Calculated properties

At the DFT-r2SCAN level, a Hf/Cd2SeTe (110) Schottky junction shows an interface energy of -0.0246 J/m².